First-principles data

formula	space group	system	method	mean density of states in a window of roughly ±0.2 eV centred on EF [states/eV per atom]
Ag5PdAl	P1	at 12 GPa	optPBE-vdW	0.292